| Formula | System | Theory | Remark | log10 of the net rate per site in s⁻¹ at 150 °C, ignoring competing reactions | log10 of the net rate per site in s⁻¹ at 250 °C, ignoring competing reactions | log10 of the net rate per site in s⁻¹ at 350 °C, ignoring competing reactions | log10 of the net rate per site in s⁻¹ at 450 °C, ignoring competing reactions |
|---|---|---|---|---|---|---|---|
| amorphous HfO2 slab terminated by 6.7 F per nm² | reaction F* + SiMe3(NMe2) → NMe2* + SiMe3F (SiMe3(NMe2) = (dimethylamino)trimethylsilane), 10 Pa gas pressure, 1.19 nm² cell | transition-state theory on HSE06-D3(BJ)//r2SCAN+rVV10 | r2SCAN+rVV10 missed its lab check on sticking probabilities; one patch of a glass that a learned potential made; the slab has a lower form | -8.0 | -4.5 | -4.0 | -3.8 |
| amorphous Al2O3 surface bearing 7.2 OH groups per nm² | reaction OH* + FC6H4NH2 → C6H5FN* + H2O, 10 Pa gas pressure, 1.11 nm² cell | transition-state theory on ωB97M-V//r2SCAN+rVV10 | r2SCAN+rVV10 missed its lab check on sticking probabilities; one patch of a glass that a learned potential made; the slab has a lower form | -6.3 | -3.4 | -3.0 | -2.8 |